formula & symmetry & system & method & result \\
\hline
Cu1 F2 Hf1 & P2/c, #13 & nonmagnetic calculation & r²SCAN & volume 13.0 Å³/atom \\
Cu9 Ni2 P4 & I4/m, #87 & nonmagnetic calculation & r²SCAN+rVV10 & crystal density 6.94 g/cm³; E$_{coh}$ per atom 4.14 eV atom⁻¹; electronic density of states at the Fermi level N(E$_{F}$) 0.41 per eV per atom \\
Zn5Co2O8 & Cm & - & r²SCAN+U & E$_{f}$ -1.46 eV atom⁻¹ \\
Al1 C3 N1 Si3 & P3m1, #156 & - & r²SCAN & E$_{f}$ -0.60 eV atom⁻¹ \\